Crystal & Space group & Case & Method & Result \\
\hline
monoclinic GdBiO$_4$ & P2$_1$/c & (001) surface plane, 11.6 Å thick layer & PBEsol & avg. NN distance r$_{NN}$ 2.110 Å; slab thickness between the outermost nuclei 10.47 Å; minimum interatomic distance 2.026 Å \\
orthorhombic PdPt$_3$Ge$_2$ & Pmc2$_1$ & (110) surface plane, 9.9 Å thick layer & r2SCAN & avg. NN distance r$_{NN}$ 2.438 Å; slab thickness between the outermost nuclei 8.829 Å; minimum interatomic distance 2.358 Å \\
trigonal TiNb$_2$Ru$_3$ & P$\bar{3}$m1 & (10$\bar{1}$0) surface plane, 3.8 Å thick layer & r2SCAN & avg. NN distance r$_{NN}$ 2.433 Å; slab thickness between the outermost nuclei 2.332 Å; minimum interatomic distance 2.315 Å \\
Sc6As2S & C2/m & (110) surface, 3.5 Å film & r2SCAN & avg. NN distance r$_{NN}$ 2.589 Å; slab thickness between the outermost nuclei 2.733 Å; minimum interatomic distance 2.413 Å \\
orthorhombic WSnS$_3$Te & Imm2 & (010) surface plane, 8.7 Å thick layer & r2SCAN & avg. NN distance r$_{NN}$ 2.462 Å; slab thickness between the outermost nuclei 7.930 Å; minimum interatomic distance 2.308 Å \\
orthorhombic CsHg$_2$GaSe$_4$ & I222 & (010) surface plane, 12.4 Å thick layer & HSE06 & avg. NN distance r$_{NN}$ 2.606 Å; slab thickness between the outermost nuclei 11.39 Å; minimum interatomic distance 2.426 Å \\
trigonal SrCu$_2$Se$_2$ & P$\bar{3}$m1 & (11$\bar{2}$0) surface plane, 4.1 Å thick layer & HSE06 & avg. NN distance r$_{NN}$ 2.501 Å; slab thickness between the outermost nuclei 2.272 Å; minimum interatomic distance 2.375 Å \\
cubic IrNiSi & F$\bar{4}$3m & (110) surface plane, 7.7 Å thick layer & r2SCAN & avg. NN distance r$_{NN}$ 2.330 Å; slab thickness between the outermost nuclei 5.775 Å; minimum interatomic distance 2.312 Å \\
tetragonal Hf$_8$Si & I4/mmm & (100) surface plane, 18.6 Å thick layer & r2SCAN & avg. NN distance r$_{NN}$ 2.986 Å; slab thickness between the outermost nuclei 16.94 Å; minimum interatomic distance 2.744 Å \\
rhombohedral Bi$_2$SSe$_2$ & R3m & sheet, 2 layers thick & HSE06+D3 & avg. NN distance r$_{NN}$ 2.836 Å; thickness between the outermost atoms 16.59 Å; average interlayer distance d 9.755 Å \\
rhombohedral ordered Mg$_{0.5}$Hg$_{0.5}$I & R$\bar{3}$m & (11$\bar{2}$0) surface plane, 8.2 Å thick layer & r2SCAN & avg. NN distance r$_{NN}$ 2.893 Å; slab thickness between the outermost nuclei 8.076 Å; minimum interatomic distance 2.747 Å \\
hexagonal Sc$_3$ZnGa$_3$Ge$_2$ & P$\bar{6}$2m & (10$\bar{1}$0) surface plane, 17.6 Å thick layer & r2SCAN & avg. NN distance r$_{NN}$ 2.627 Å; slab thickness between the outermost nuclei 16.17 Å; minimum interatomic distance 2.515 Å \\